Simulation summary

Formula  Space group  Functional  Remark  top zone-centre optical mode [cm-1]
ScHfFe$_{4}$  F$\bar{4}$3m  PET-OMat-S (machine-learned potential)  without LO-TO splitting  342